Calculated properties

With DFT (r2SCAN), we obtain for a neutral V_Hf center in MgHf₃Pt₂ (No. 26) a ΔM_tot per vacancy of 0.00 Bohr magnetons.
With DFT (r2SCAN), we obtain for a neutral Vac_O center in vanadyl arsenate (VO(AsO₄)) (No. 14) a ΔM_tot per vacancy of 0.00 Bohr magnetons.
With DFT (r2SCAN), we obtain for a neutral Vac_Ge center in V₂GeN (No. 194) a ΔM_tot per vacancy of 0.97 Bohr magnetons.
Calculations on a neutral V_Te center in defect chalcopyrite zinc gallium telluride with r2SCAN+rVV10 yield a ΔM_tot per vacancy of 0.00 Bohr magnetons.
With DFT (r2SCAN), we obtain for a neutral V_O center in Na₂MgGeO₄ (No. 7) a ΔM_tot per vacancy of 0.00 Bohr magnetons.
Calculations on a neutral V_O center in pyrochlore cadmium pyrotantalate with DFT (r2SCAN) yield a ΔM_tot per vacancy of 0.00 Bohr magnetons.
With r2SCAN+rVV10, we obtain for a neutral Hf vacancy in 1T-HfSe2 (P-3m1) a ΔM_tot per vacancy of 0.00 Bohr magnetons.
Calculations on a neutral V_Se center in Si₂Se (No. 63) with DFT (r2SCAN) yield a ΔM_tot per vacancy of 0.19 Bohr magnetons.
With r2SCAN+rVV10, we obtain for a neutral V_Hg center in Cs₂HgTe (No. 225) a ΔM_tot per vacancy of 0.00 Bohr magnetons.
Calculations on a neutral V_O center in Li₄FeNbW₂O₁₂ (No. 1) with DFT (r2SCAN) yield a ΔM_tot per vacancy of 0.29 Bohr magnetons.
Calculations on a neutral V_Pd center in Gd₂PdAl₃ (No. 194) with DFT (r2SCAN) yield a ΔM_tot per vacancy of -0.96 Bohr magnetons.
With DFT (r2SCAN), we obtain for a neutral V_N center in Hf₂Zr₂N₃ (No. 166) a ΔM_tot per vacancy of 0.00 Bohr magnetons.